Calculated properties

α-cristobalite SiO2(101) with 4.9 single silanols per nm², surface O atom (bonded to H and Si, and to Al of the adsorbate; 0.1 Å below the adsorbate-free surface's top heavy atom) beside the adsorbed product of the step O-AlMe(OiPr)* + O3 → O-AlMe(OCMe2-OOOH)* (earlier: AlMe2(OiPr) monomer binds at O-H and loses Me as CH4), coverage 0.61 per nm² by PBEsol ΔSCF on r2SCAN+rVV10 geometries (remark: its lab check passed, but had no case like this; the product may have lower forms) => binding energy E<sub>b</sub> of the oxygen 1s level with respect to the vacuum level of the surface without adsorbates (calibrated to one measured line) 539.79 eV, binding energy offset of the oxygen 1s photoemission peak from the substrate's own peak 1.85 eV